Simulation summary

transition-state theory on r2SCAN+rVV10 gives the reaction Cl* + H* → HCl(g) (recombinative desorption) at the two atoms of one dimer (Ge-Cl and Si-H) on otherwise clean Ge(001)-2×1 (2.56 nm² cell) (remark: this method missed its lab check on barriers; the products lie above the transition state; the saddle may be that of another motion) a log10 of the rate constant of crossing the barrier in s⁻¹ (300 °C) of -4.1, a log10 of the rate constant of crossing the barrier in s⁻¹ (400 °C) of -1.3 and a log10 of the rate constant of crossing the barrier in s⁻¹ (500 °C) of 0.8.

transition-state theory on HSE06-D3(BJ)//r2SCAN+rVV10 with a ωB97M-V cluster correction gives the reaction H* + H* → H2(g) (recombinative desorption) at the two atoms of one dimer (Si-H and Si-H) on otherwise Cl-terminated Si(001)-(2×1) (2.36 nm² cell) (remark: r2SCAN+rVV10 missed its lab check on barriers) a log10 of the rate constant of crossing the barrier in s⁻¹ (400 °C) of -7.5, a log10 of the rate constant of crossing the barrier in s⁻¹ (600 °C) of -2.7, a log10 of the rate constant of crossing the barrier in s⁻¹ (800 °C) of 0.4 and a log10 of the rate constant of crossing the barrier in s⁻¹ (1000 °C) of 2.4.